Calculated properties

| Crystal | Space group | Case | Functional | Remark | ΔP_min, lowest principal value of the transition-state elastic dipole tensor less the orientational average of the ground-state one (P > 0 for expansion) [eV] | Intermediate principal component of the activation elastic dipole, saddle point minus orientation-averaged ground state (positive if it expands the crystal) [eV] | Largest principal value of the saddle-point elastic dipole tensor relative to the orientationally averaged ground-state dipole tensor (positive for lattice expansion) [eV] |
|---|---|---|---|---|---|---|---|
| 3C-SiC | F-43m | Ti migration by the interstitial mechanism, path: the lowest for long-range travel, charge +4 | DFT-r2SCAN | not checked against measurements | -16.4 | 9.4 | 9.4 |